Computed values

Formula; Space group; Functional; Energy of formation [eV per atom]
tetragonal Sn3In; I4/mmm; DFT (PBEsol); 0.00